First-principles data

DFT-PBEsol run on monoclinic In2AlCu3Ir6 (C2/m) finished: wavenumber of the lowest-lying optical phonon at the Brillouin zone centre (negative if imaginary) = 40.79 1/cm
MACE-MPA-0 (machine-learned potential) run on tetragonal Ru5ZrSi4 (P4/mmm) finished: wavenumber of the lowest-lying optical phonon at the Brillouin zone centre (negative if imaginary) = 51.67 1/cm
PET-OMAD-S+D3(BJ) (machine-learned potential) run on triclinic C4H6Cl10Si4 (P-1) finished: wavenumber of the lowest-lying optical phonon at the Brillouin zone centre (negative if imaginary) = 50.49 1/cm
PET-OMat-S (machine-learned potential) run on tetragonal GaFe5Ge2 (I4/mmm) finished: wavenumber of the lowest-lying optical phonon at the Brillouin zone centre (negative if imaginary) = 100.8 1/cm
MACE-MPA-0 (machine-learned potential) run on trigonal Cu4Ru3Ta3 (P3m1) finished: wavenumber of the lowest-lying optical phonon at the Brillouin zone centre (negative if imaginary) = 25.04 1/cm
SevenNet-l3i5 (machine-learned potential) run on triclinic BiCu2SrF8 (P-1) finished: wavenumber of the lowest-lying optical phonon at the Brillouin zone centre (negative if imaginary) = 48.72 1/cm
MACE-MPA-0 (machine-learned potential) run on cubic Ga2Np (Fd-3m) finished: wavenumber of the lowest-lying optical phonon at the Brillouin zone centre (negative if imaginary) = 68.53 1/cm
PET-OMat-S (machine-learned potential) run on PdAgSn6 (P-1) finished: wavenumber of the lowest-lying optical phonon at the Brillouin zone centre (negative if imaginary) = 33.74 1/cm